DFT results

SiO<sub>2</sub> (amorphous, Si-CH<sub>3</sub> coverage 4.1 nm⁻²), etch step (*O)2Si(CH3)2 + HCl(g) → (*O)2SiCl(CH3) + CH4(g) (HCl replacing CH3), reacting Si: initial d(Si-O) = 1.64, 1.65 Å, d(Si-C) = 1.84, 1.85 Å, 1.84 Å bond broken, 1.45 nm² supercell
functional: transition-state theory on HSE06-D3(BJ)//r2SCAN+rVV10 with a CCSD(T) cluster correction
remark: r2SCAN+rVV10 missed its lab check on barriers; may include the release of crowding strain; one patch of a glass that a learned potential made; one site of one small amorphous model
log₁₀[r(1 Torr, 25 °C)/s⁻¹] for reaction from the gas phase (r per free site): -29.1
log₁₀[r(1 Torr, 250 °C)/s⁻¹] for reaction from the gas phase (r per free site): -15.6
log₁₀[r(1 Torr, 600 °C)/s⁻¹] for reaction from the gas phase (r per free site): -8.3
base-10 logarithm of the first-order rate constant in s⁻¹ for reaction of the adsorbed reactant at 25 °C: -24.2
base-10 logarithm of the first-order rate constant in s⁻¹ for reaction of the adsorbed reactant at 250 °C: -9.0
base-10 logarithm of the first-order rate constant in s⁻¹ for reaction of the adsorbed reactant at 600 °C: -0.9